Calculated properties

Compound, Case, Functional, Remark, Result
isolated slab with 8 metal-atom layers built from bulk ferroelectric Pca21 Hf0.5Zr0.5O2 in the (101) orientation, "polar axis c, Hf and Zr in alternate planes, at +3% biaxial strain, bare", r2SCAN+rVV10, not checked against measurements; it may have no barrier to the lower form; only metastable; the k-mesh can miss a band edge, ionisation energy (polarization's positive face) 5.30 eV; ionisation energy (polarization's negative face) 6.37 eV; electron affinity (polarization's positive face) 1.85 eV; electron affinity (polarization's negative face) 2.93 eV; calculated band gap (counting any surface states) 3.44 eV
a free-standing (100) film of 6 cation layers cut from polar orthorhombic (Pca21) HfO2, "polar axis c, with 1 HCl taken up on each face per 25 Å² cell", r2SCAN+rVV10, the same calculation in HSE06 missed its lab check; sensitive to the arrangement of H; the k-mesh can miss a band edge, "ionisation energy (from the bulk band edge, mean of both faces) 8.49 eV"
"free-standing ZrO2 slab (parent phase: monoclinic P21/c, orientation: (001), cation layers: 6)", with 1 NH3 taken up on each face per 27 Å² cell, one-shot HSE06 on r2SCAN+rVV10 orbitals and geometries, not checked against measurements; sensitive to the arrangement of H; the k-mesh can miss a band edge, ionisation energy (mean of both faces) 6.71 eV; electron affinity (mean of both faces) 1.87 eV; calculated band gap (counting any surface states) 4.85 eV